With HSE, we obtain for Al2PAs in R3m (+1.5% biaxial strain in the (0001) plane) a theoretical smallest direct gap of 2.816 eV.